Calculated properties

amorphous In-Ga-Zn-O (In:Ga:Zn = 1:4:1), O atom (bonded to 3 Ga and 1 Zn; 3.22 Å from the defect) at an O vacancy (charge +2; the missing O was bonded to 1 In, 2 Ga and 1 Zn; nearest metals Ga at 1.9 Å, Zn at 2.2 Å, In at 2.3 Å, Ga at 2.4 Å and Ga at 3.5 Å) | LAK on r2SCAN geometries (remark: such values missed their lab check; a learned potential made the glass; includes a lasting rearrangement of the glass) | ¹⁷O quadrupolar coupling constant C_Q: -2.83 MHz
non-crystalline SiO₂ with 4.1 surface OH per nm², reaction O-H* + O-ZnCl* → (O)2Zn* + HCl (later ligand exchange; following O-H* + ZnCl2 → O-ZnCl* + HCl; the grafted Zn is bonded to one O and one OH of the surface), cell cross-section 1.45 nm² parallel to the surface | ωB97M-V//r2SCAN+rVV10 (remark: not checked against measurements; may be largely strain; one patch of a glass that a learned potential made) | energy change of reaction, final state = separated products: 1.88 eV | reaction energy with products still adsorbed: 1.40 eV | energy required to desorb the gaseous product: 0.48 eV
h-BN (P63/mmc), Si on B's site next to a vacancy of B, at the measured lattice, charge -2 | r²SCAN (remark: such values missed their lab check, which had only other elements) | B 1s XPS binding energy shift from the pristine host (initial-state approximation, one atom 3.9 Å away from the defect center): -1.55 eV
reaction Ru(Me-amd)2(CO)2* → Ru(Me-amd)(CO)2* + Me-amd* on Al-terminated RuAl(100) precovered with 1.9 Me-amd per nm², 1.61 nm² cell, Me-amd: N,N'-dimethylacetamidinate | harmonic transition-state theory on RPBE//rev-vdW-DF2 (remark: any barrier to entering the layer is left out; DFT didn't follow the whole path; may be too fast, as any rise to the separated fragments isn't counted) | log10 of the reactive uptake coefficient at 300 °C, excluding site blocking by the layer: -26.3
monoclinic ZrO₂ (P2₁/c), defect pair of Zr-site Sr and O-site N, charge +2, spin 1/2, on the O site with 3 Zr at a mean 2.09 Å, about C1 symmetry, nucleus: O with 1 N at 1.34 Å and 3 Zr at 2.29 to 2.61 Å, 1.34 Å from the atom with the most spin | r2SCAN on HSE06 geometries (remark: in a test radical the isotropic part was over 25% off the all-electron value) | ¹⁷O hyperfine coupling (Axx + Ayy + Azz)/3: -31.9 MHz | ¹⁷O anisotropic hfi parameter (A∥ − a)/2: -32.8 MHz
WO(C₂H₅)F₃ + Zn(C₂H₅)₂ → WO(C₂H₅)₂F₂ + Zn(C₂H₅)F TS (ligand exchange, gas phase), along the singlet reaction coordinate | ωB97X-D3(BJ) | magnitude of ν_imag: 53 1/cm | total Hirshfeld charge of the reactant 1 fragment: 0.01 e
GaAs, Ga-site Pd, spin-3/2 center with charge 0 and near-Td symmetry | DD-PBE0 on HSE06 geometries (remark: the ground state is unsure) | total arsenic spin population: 1.74 electrons | total gallium spin population: 0.45 electrons | total palladium spin population: 0.81 electrons
Ni(CO)₄ adsorbed on H-precovered (5.2 nm⁻²) Si-terminated NiSi₂(111), 1.15 nm² of surface per periodic cell | rev-vdW-DF2 (remark: this method missed its lab check on clean surfaces; an adsorbed state may be short-lived) | chemisorption or physisorption energy (negative if bound): -0.37 eV | ΔΔE_ads vs. clean surface (positive = weaker binding): 0.00 eV
Al₇BN₈ (Cm), interstitial W, ordered alloy | r2SCAN with HSE06 band edges (remark: a lower state may be missing; such peaks were too low in GaN) | emission peak energy for radiative electron capture in charge state +1: 1.94 eV
reaction 7 AlH3(N(CH3)3)(g) + 3 [CuCl]3(g) → Cu9Al4(s) + 3 AlCl3(g) + 7 N(CH3)3(g) + 21/2 H2(g) | rev-vdW-DF2 (remark: this method missed its lab check, putting depositions too far uphill) | ΔEel for the reaction: -13.74 eV | Gibbs free energy change at 200 °C for gaseous reactants and products each at 1 bar: -19.69 eV | Gibbs free energy change at 300 °C for gaseous reactants and products each at 1 bar: -20.84 eV | Gibbs free energy change at 400 °C for gaseous reactants and products each at 1 bar: -22.01 eV
monoclinic HfO₂ (P2₁/c), defect pair of Hf-site Sn and O-site S, lowest-energy configuration for each charge state | HSE06 (remark: not checked against measurements) | lowest eigenvalue of the elastic dipole tensor in charge state -2, with the Fermi level at the VBM (positive for lattice expansion): 11.9 eV | median eigenvalue of Pij for q = -2 and EF = Ev (positive = lattice expansion): 27.6 eV | highest elastic dipole principal value for the defect with charge -2, Fermi level at the top of the valence band (expansion positive): 40.8 eV
gaseous TiCl(OMe), name: chloro(methoxo)titanium | binary-encounter-Bethe (BEB) theory on G0W0 levels//ωB97X-D3(BJ) (remark: not checked against measurements) | rate coefficient for ionization by electron impact (Maxwell–Boltzmann distribution, k_BT_e = 2 eV): 5e-16 m³/s | rate coefficient for ionization by electron impact (Maxwell–Boltzmann distribution, k_BT_e = 3 eV): 3.4e-15 m³/s | rate coefficient for ionization by electron impact (Maxwell–Boltzmann distribution, k_BT_e = 5 eV): 2e-14 m³/s | rate coefficient for ionization by electron impact (Maxwell–Boltzmann distribution, k_BT_e = 10 eV): 9.3e-14 m³/s
InP, In-on-P antisite, charge +1, spin 3/2, about Td symmetry, nucleus: In with 4 P at 2.55 to 2.57 Å, 6.49 Å from the atom with the most spin, mean of 12 alike | PBEsol on HSE06 geometries | spin-up minus spin-down electron count in the atom's Voronoi cell: 0.015 electrons
amorphous SnO₂ network, reaction Sn-O + CH3OH → Sn-OCH3 + H-O of one molecule with one Sn-O bond, local geometry of one site selected for a low transition state: Sn–O 1.93 Å, Sn–O–Sn 141°, 5 O nearest neighbours at the attacked Sn, 2 Sn at the leaving O | rev-vdW-DF2 on r2SCAN+rVV10 geometries (remark: not checked against measurements; a learned potential made the glass; other bonds change too; the search is unsure in glasses with a metal) | ΔE(free molecule + empty glass → pre-reaction complex): 1.42 eV
an O vacancy near the interface of Hf0.5Zr0.5O2/SiO2 on Si(001), 2.7 Å into the amorphous Hf0.5Zr0.5O2 from interface 2, the first interface of SiO2 with Hf0.5Zr0.5O2, at a site bonded to 1 Hf + 2 Zr, Fermi level at the VBM of Si, against O2 molecules | HSE06 (remark: one site in one model; not checked against measurements) | formation energy (q = +1): 5.63 eV | formation energy (q = 0): 6.47 eV
AlN (101̄0) surface, NH₂:Al = 1:1 and H:N = 1:1 in the top layer, NH₂ on Al and H on N, reaction N-AlMe(OiPr)* + NH2 → N-Al(NH2)(OiPr)* + Me (ligand's substitution by a radical; following N-H* + AlMe2(OiPr) → N-AlMe(OiPr)* + CH4; the grafted Al is bonded to one N and one NH2 of the surface), cell cross-section 0.93 nm² parallel to the surface | ωB97M-V//r2SCAN+rVV10 (remark: not checked against measurements) | adsorption energy before reaction (negative if bound): -0.36 eV | reaction energy after desorption of the gaseous product, relative to the separated reactants: -1.17 eV | ΔE_rxn from the separated reactants to the adsorbed products, prior to desorption: -1.40 eV | energy required to desorb the gaseous product: 0.23 eV
antiferrodistortive SrTiO₃, Ti-site Os, total magnetic moment 1 μB for q = +3 and 2 μB for q = +2 | DD-r2SCAN (remark: the carrier changes its orbital on the way; depends on the cell's size; may include a distortion of the host itself; such barriers missed their lab check, and real ones can be far lower) | ΔEb for e⁻ capture (Marcus), initial charge state +3: 0.93 eV | Eb (Marcus), hole capture, q = +2: 0.03 eV
a single Ag adatom on monolayer WS2 under 3% of biaxial tension | PBEsol (remark: the same calculation in r2SCAN+rVV10 missed its lab check on metal adatoms) | energy of adsorption from the free atom (negative for stable adsorption): -0.693 eV
gallium-doped cubic ZnS (space group F-43m), 3.12% Zn-site substitution, 8.0×10²⁰ cm⁻³, periodic dopants in charge state q = 0, undoped lattice parameters from r2SCAN, w/o SOC | TASK on r2SCAN geometries (remark: not checked against measurements) | calculated average majority-spin Ga s-level energy in the gap above the valence-band edge: 2.89 eV | calculated E_min − E_VBM of the majority-spin Ga s in-gap band: 2.77 eV | calculated upper edge of the majority-spin Ga s in-gap level relative to the VBM: 2.93 eV | occupancy of the majority-spin in-gap Ga s level: 100 % | share on Ga of the majority-spin Ga s level in the gap: 41 %
m-HfO₂(1̄11) fluorinated to 18.3 F per nm², reaction Hf* + 4 F* + 2 THF(g) → Hf vacancy + HfF4(THF)2(g) at a top Hf atom (originally bonded to 6 F; already out on the surface, 6.3 Å from its lattice site), rebuilt surface structure, A_cell = 1.31 nm² | HSE06-D3(BJ)//r2SCAN+rVV10 (remark: not checked against measurements; the surface has many rebuilt forms, and lower ones may exist; the surface is metastable, as it has a lower form) | overall reaction energy per atom removed: 0.67 eV
ZrC (Fm3̄m), Bi diffusion by exchange with a vacancy, substitutional on the Zr site, paired with V_Zr | r²SCAN (remark: this method missed its lab check; an upper bound; a lower path may be missing) | activation energy of diffusion at a fixed vacancy concentration: 2.66 eV
rutile (TiO₂), Ti-site Ir, total magnetic moment 2 μB for q = +1 and 1 μB for q = 0 | HSE06 (remark: depends on the cell's size; the host also self-traps holes; such energies were too low in their lab check) | vertical optical emission energy, defect to valence band, charge 0 before capture: 0.82 eV | E_abs for hole photoemission to the valence band from q = +1 (vertical): 2.25 eV
amorphous In-Zn-O with In:Zn = 1:5, O atom (bonded to 4 Zn; 3.56 Å from the defect) at an O vacancy (charge 0; the missing O was bonded to 1 In and 3 Zn; nearest metals Zn at 1.5 Å, Zn at 2.0 Å, Zn at 2.4 Å, In at 2.5 Å and Zn at 3.1 Å) | r²SCAN (remark: not checked against measurements; a learned potential made the glass; with the core hole its sign may differ) | initial-state O 1s core-level binding energy shift relative to the O average in the defect-free film: 0.10 eV | change in the atom's initial-state O 1s binding energy on introducing the defect: 0.07 eV
the reaction Ir(cyclo[CCHCHCHCH])(cod)* → Ir(cod)* + cyclo[CCHCHCHCH]* on Ir(100), cod: 1,5-cyclooctadiene | r2SCAN+rVV10//rev-vdW-DF2 (remark: the same calculation in rev-vdW-DF2 missed its lab check; an adsorbate's ring lies on the surface, and has nearly left its metal; only an estimate, as no saddle converged) | barrier height from the adsorbed reactant to the transition state: 0.39 eV
ZnO with 8.33% cation-site Co doping in the layered-hexagonal (h-BN-type) phase, layers held planar, fully relaxed Zn₄₄Co₄O₄₈ supercell, one special quasi-random structure | HSE06 on r2SCAN+rVV10 geometries (remark: not checked against measurements; a structure has almost no gap, so the k-mesh may be too coarse) | energy referenced to the wurtzite polymorph: 133.2 meV per formula unit
(2×1) Si(100) with F on every dimer atom, one each, etch step (*Si)2(*SiF)SiF + Br(g) → (*Si)2SiBrF + *SiF• (Br• breaking the Si-Si dimer bond), simulation cell with a 1.18 nm² cross-section parallel to the surface | r2SCAN+rVV10 (remark: this method missed its lab check on barriers; no saddle was found; semilocal DFT tends to lower or remove radicals' barriers) | activation energy referenced to the starting configuration of the path: 0.00 eV
PH* → H* + P* on Si-terminated Mo₅Si₃(110) | harmonic transition-state theory on RPBE//rev-vdW-DF2 (remark: the barrier may be too low, as DFT didn't follow the whole path) | lg(k_fwd/s⁻¹) at 200 °C: 11.7 | lg(k_fwd/s⁻¹) at 300 °C: 12.0 | lg(k_fwd/s⁻¹) at 400 °C: 12.1 | log10 of the reverse reaction rate per site in s⁻¹ at unit coverages and 300 °C: 6.2
IrSi (Pnma), Si-site Ca, Δμi ≤ 0 and vacancy E_f ≥ 0 as the only bounds on the rich limits, no limits from other compounds | optB86b-vdW on r2SCAN geometries (remark: not checked against measurements; may not be converged with the cell's size) | dissolution energy of Ca from bulk Ca (Ir-rich): 1.12 eV | dissolution energy of Ca from bulk Ca (Si-rich): 2.42 eV
OH-terminated α-Al₂O₃(0001) with terminal and bridging OH densities of 5.1 and 5.1 nm⁻², respectively, intact adsorbed aniline, coverage = 0.73/nm2 | r2SCAN on r2SCAN+rVV10 geometries (remark: at best metastable, as a reacted form is lower; a bond of the surface opens) | vacuum level with the adsorbate relative to that of the adsorbate-free surface: -1.28 eV
V adatom on Mo(110) | r2SCAN+rVV10 (remark: this method missed its lab check on metal adatoms; functionals disagree on its spin) | energy of adsorption from the free atom (negative for stable adsorption): -4.298 eV
InN, In-site Si, +1 charge state, 1 × 10²⁰ defects per cm³, excluding scattering by free carriers, isotropic average | HSE06 (partly with r2SCAN force constants) + T-matrix and Boltzmann transport (remark: the same calculation in r2SCAN missed its lab check on dopants that give free carriers; the defect's scattering is probably a little low) | lattice thermal conductivity at 300 K with a boundary scattering length of 20 nm: 9.87 W/m·K | lattice thermal conductivity at 300 K with a boundary scattering length of 100 nm: 21.1 W/m·K | lattice thermal conductivity at 300 K with a boundary scattering length of 1000 nm: 40.5 W/m·K
germanium vacancy close to the Ge(001)/SiO₂ interface, 0.8 Å into the Ge from interface 1, at a site bonded to 2 Ge + 2 O | HSE06 (remark: one site in one model; the defect moves or rebonds away from this site; includes a wider rearrangement of the stack; the carrier is trapped on other atoms nearby; not converged with the cell's size; this method missed its lab check) | thermodynamic charge-state transition energy (-1/-3) from the top of the germanium valence band: 0.57 eV | energy from the -1/-3 defect level up to the conduction band minimum of germanium: 0.10 eV | -1/-3 CTL referenced to the VBM of amorphous SiO₂: 3.95 eV | conduction band minimum of amorphous SiO₂ minus the (-1/-3) charge transition level: 3.52 eV